Calculated properties

With r2SCAN, we obtain for a substitutional fluorine impurity at the oxygen site in HfSiO₄ in I4₁/amd, tetragonal (net spin 0 μB at charge +1 and 1 μB at charge 0) (remark: one charge is never the lowest (negative U); the carrier changes its orbital on the way; one vibration describes it poorly; from an extrapolated curve; such barriers missed their lab check, and real ones can be far lower) a Marcus activation energy for electron capture by the defect in charge state +1 of 0.37 eV and a ΔE_b for h⁺ capture (Marcus), initial charge state 0 of 0.66 eV.
With LDA, we obtain for polar orthorhombic (Pca21) Hf0.5Zr0.5O2 with Ag on 6.25% of the cation sites and compensating vacancies on 4.69% of the O sites (stress-free, one quasi-random Hf15Zr15Ag2O61 cell, uniform polarization reversal with oxygen crossing the cation planes, through Pbcm) (remark: the same calculation in r2SCAN+rVV10 missed its lab check; real films switch at far lower fields) a homogeneous-switching coercive field from the path's steepest slope, forward of 21.9 MV/cm and a theoretical intrinsic coercivity from the steepest slope of the polarization-reversal path, backward of 17.4 MV/cm.
Calculations on the reaction SiH2Cl2(g) → SiH2Cl* + Cl* (dissociative adsorption; SiH2Cl goes to the Ga adatom and Cl to the Ga rest atom) at an adatom and the nearest rest atom (bare Ga and bare Ga) on GaN(0001)-(2×2)-Ga_ad, clean surface (1.05 nm² cell) with rev-vdW-DF2//r²SCAN+rVV10 (remark: not checked against measurements) yield an E_ads of the unreacted molecule (negative = bound) of -0.52 eV and a reaction energy ΔE, separated reactants → product, at the most favorable site found of -1.97 eV.
With r2SCAN, we obtain for the antipolar Pbca phase of Hf₀.₅Zr₀.₅O₂ with 6.25% Sn substitution on the cation sublattice (clamped to the polar phase's (001) plane at +2% biaxial strain, in its own lowest orientation, one quasi-random Hf15Zr15Sn2O64 cell) (remark: not checked against measurements) a shortest lattice parameter of the pseudocubic cell of 4.943 Å, an intermediate axis length of the pseudocubic unit cell of 5.148 Å and a longest pseudocubic lattice parameter of 5.381 Å.
With TASK on r²SCAN geometries, we obtain for Te-doped InSb (F-43m, 4.5×10²⁰ cm⁻³, 3.12% of Sb sites substituted) (periodic array of neutral dopants, at the undoped r2SCAN+rVV10 lattice, no spin-orbit coupling) (remark: not checked against measurements) a number of delocalised electrons contributed per dopant of 1.
Calculations on gaseous ScCl3(py) (name: trichloro(pyridine)scandium) with binary-encounter-Bethe (BEB) theory on Hartree-Fock orbitals with an ωB97M-V threshold (remark: not checked against measurements) yield a total electron-impact ionization cross section Q_ion(12 eV) of 0.334 Å², a total electron-impact ionization cross section Q_ion(15 eV) of 3.22 Å², a total electron-impact ionization cross section Q_ion(20 eV) of 8.43 Å², a total electron-impact ionization cross section Q_ion(30 eV) of 15.8 Å², a total electron-impact ionization cross section Q_ion(50 eV) of 22.0 Å² and a total electron-impact ionization cross section Q_ion(70 eV) of 23.3 Å².
Calculations on the reaction Si-O + HBr → Si-Br + H-O of one molecule with one Si-O bond in Si₄O₅N₂ (amorphous) (at one 1.61 Å bond picked as typical, with the attacked Si bonded to 3 O and 1 N, and the leaving O to 2 Si at an angle of 149° to the bond, in the product) with r²SCAN+rVV10 (remark: a learned potential made the glass; the attacked bond doesn't fully break) yield an attacked-Si Bader charge of 3.14 e, an AIM charge on the departing oxygen atom of -1.54 e, a QTAIM charge of the molecule's Br atom of -0.70 e and a net atomic charge of the transferred H from Bader analysis of 0.68 e.
With binary-encounter-Bethe (BEB) theory on G0W0 levels//ωB97X-D3(BJ), we obtain for gaseous BaBr (name: barium monobromide) (remark: not checked against measurements; too low, as an outer core shell is left out) an E(σ_max) for electron-impact ionization of 38 eV.
With PBEsol (partly with r²SCAN force constants) + T-matrix, we obtain for a substitutional hydrogen impurity at the arsenic site in indium arsenide (InAs) (charge +2, H relaxed off the site, like an interstitial beside a vacancy) (remark: not checked against measurements; the defect's scattering is probably a little low; a charged defect's resonance can depend on the cell's size; the host's gap nearly or wholly closes in this functional) a frequency of the lowest phonon-scattering resonance, sharp or broad, determined from scattering phase shifts of 1.2 THz.
With r²SCAN+rVV10, we obtain for the band of the symmetric Si-C stretch of CH3 bonded to Si (one mode per cell) at the reacting site after the step O-H* + SiMe3(NMe2) → O-SiMe3* + HNMe2 on (0001)-oriented hexagonal La₂O₃ with a hydroxylated surface (OH coverage: 10.0 nm⁻²) (1.2 nm² cell) (remark: such values missed their lab check in r2SCAN+rVV10; one of several forms of this termination; the product may have lower forms) a harmonic vibrational wavenumber ν̃ of 608 cm^-1 and a ν̃_harm with H replaced by ²H of 540 cm^-1.
With r²SCAN with semicore states, we obtain for a Zn atom (bonded to 5 O at 2.02 to 2.17 Å) in amorphous phase of In-Ga-Zn-O with 2:3:1 cation stoichiometry (defect-free, quenched sample 5) (remark: such values missed their lab check; a learned potential made the glass) a zinc-67 quadrupolar coupling C_Q of -10.5 MHz.
With DD-PBE0 on HSE06 geometries, we obtain for a substitutional mercury impurity at the gallium site in β-Ga₂O₃ (charge +1, spin 1, on the Ga site with 6 O at a mean 2.00 Å, about Cs symmetry) a total spin-up minus spin-down population of the Ga atoms of -0.01 electrons, a total spin-up minus spin-down population of the Hg atoms of 0.41 electrons and a total spin-up minus spin-down population of the O atoms of 1.60 electrons.